First-principles data

rev-vdW-DF2 predicts that atomic H adsorbed on Al/Rh-terminated RhAl(110) precovered with 15.8 Rh per nm² (1.01 nm² cell) has a shortest H-Rh distance (adsorbate H, surface Rh) of 1.81 Å.
rev-vdW-DF2 predicts that H/Rh(211) (EtCp precoverage 2.2 nm⁻²) (1.78 nm² cell) (remark: the search may have missed a lower arrangement of the layer) has a shortest H-Rh distance (adsorbate H, surface Rh) of 1.75 Å.
rev-vdW-DF2 predicts that atomic H adsorbed on Si-terminated MnP-type RhSi(011) (axes b < a < c) precovered with 15.2 H per nm² (1.58 nm² cell) has a shortest H-Rh distance (adsorbate H, surface Rh) of 1.59 Å.